First-principles data

1. ordered In₀.₂Ga₀.₈N in #160, under +3% shear between [11-20] and [1-100]: PBE mean distance to the nearest neighbour 1.976 Å, shortest distance from Ga to its first shell of neighbours 1.939 Å, longest distance from Ga to its first shell of neighbours 2.015 Å